MgGa2S4 in I-4, interstitial H by the study of a defect (r²SCAN, against HSE06's band edges) → defect formation enthalpy at mid-gap E_F under the growth conditions most favourable to the defect 1.32 eV
Rb₂SeF₆ in Fm3̄m, hydrogen interstitial defect by the study of a defect (r²SCAN+rVV10, against HSE06's band edges) → defect formation enthalpy at mid-gap E_F under the growth conditions most favourable to the defect 1.22 eV